1. pair of neutral S and Y atoms in vacuum, lowest electronic state found, relative to the separate atoms: scalar-relativistic LDA (remark: not checked against measurements) pair interaction energy at an interatomic distance of 0.5 Å 1195.3 eV, pair interaction energy at an interatomic distance of 0.6 Å 677.8 eV, pair interaction energy at an interatomic distance of 0.7 Å 420.3 eV, pair interaction energy at an interatomic distance of 0.8 Å 273.9 eV, pair interaction energy at an interatomic distance of 0.9 Å 179.8 eV, pair interaction energy at an interatomic distance of 1 Å 116.6 eV
2. SiH$_2$N(C(CH$_3$)(NCH$_3$))(CH$_3$) on a (0001)-oriented Co surface: RPBE//rev-vdW-DF2 (remark: the same calculation in rev-vdW-DF2 missed its lab check) formation energy with CH$_4$(g), NH$_3$(g), SiH$_4$(g) and H$_2$(g) as reference species 4.65 eV